First-principles data

[r2SCAN+U] Sr3CoMn2O9 (C2/m): states at the Fermi level = 0.25 per eV per atom
[r²SCAN] Sc2Ta4Sn3C3 (C2/c): states at the Fermi level = 0.41 per eV per atom
[r²SCAN] La4MgZn2Ga (R-3m): states at the Fermi level = 1.09 per eV per atom
[r²SCAN] Mg2IrZn3 (R-3m): states at the Fermi level = 0.34 per eV per atom